First-principles data

Na2RaCoV2O8 [P-3] / HSE / calculated least direct gap: 3.98 eV / calculated band gap with spin-orbit coupling: 3.72 eV
La2B3C2 [P2/m] / r²SCAN / elastic constant (C46): -7.4 GPa
Ba2Pd4InSb3 [P-4m2] / r²SCAN / colour CIELAB (L*): 75 / colour CIELAB (a*): 4 / colour CIELAB (b*): 28 / colour CIELAB (C*): 28
Li3AgO3 [P4_2/mnm] / r²SCAN / electron mass (in the ab plane): 1.1 m_e / electron mass (along c): 4.7 m_e